{"compound": "calcite-type CO₃Zn", "method": "r2SCAN+U, scaled to measurement", "Mn²⁺ emission energy (r2SCAN+U) [eV]": 1.87}
{"compound": "La₂O₆SnZn", "space_group": "P2₁/c", "method": "r2SCAN+U, scaled to measurement", "Mn²⁺ emission energy (r2SCAN+U) [eV]": 1.79}
{"compound": "AgZn3GaS5", "space_group": "C2221", "method": "r2SCAN+U, scaled to measurement", "Mn²⁺ emission energy (r2SCAN+U) [eV]": 2.10}
{"compound": "Cd₂MgS₃", "space_group": "Cmc2₁", "method": "r2SCAN+U, scaled to measurement", "Mn²⁺ emission energy (r2SCAN+U) [eV]": 2.29}